DFT results

Pca2₁ ZrO₂ with 6.25% Nb on cation sites and 3.12% N on anion sites, stress-free, one quasi-random Zr30Nb2O62N2 cell, uniform polarization reversal with the polar and spacer layers swapping roles by r2SCAN+rVV10 (remark: not checked against measurements) => total energy change on polarization reversal with the dopant configuration frozen 2.8 meV per formula unit, spontaneous polarization Ps (half the switched charge along c) 54.3 μC cm⁻²
polar orthorhombic (Pca21) ZrO2 with Mg on 6.25% of the cation sites and Nb on 12.5% of the cation sites, stress-free, one quasi-random Zr26Nb4Mg2O64 cell, uniform polarization reversal with the polar and spacer layers swapping roles by PBEsol (remark: not checked against measurements) => total energy change on polarization reversal with the dopant configuration frozen 1.1 meV per formula unit, spontaneous polarization Ps (half the switched charge along c) 53.4 μC cm⁻²
polar orthorhombic (Pca21) HfO₂ with Y on 12.5% of the cation sites and W on 6.25% of the cation sites, stress-free, one quasi-random Hf26Y4W2O64 cell, uniform polarization reversal with the polar and spacer layers swapping roles by r²SCAN (remark: not checked against measurements) => total energy change on polarization reversal with the dopant configuration frozen 4.2 meV per formula unit, spontaneous polarization Ps (half the switched charge along c) 46.0 μC cm⁻²
polar orthorhombic (Pca21) ZrO₂ with Al on 6.25% of the cation sites and W on 3.12% of the cation sites, stress-free, one quasi-random Zr29Al2WO64 cell, uniform polarization reversal with the polar and spacer layers swapping roles by LDA (remark: not checked against measurements) => total energy change on polarization reversal with the dopant configuration frozen 9.9 meV per formula unit, spontaneous polarization Ps (half the switched charge along c) 50.5 μC cm⁻²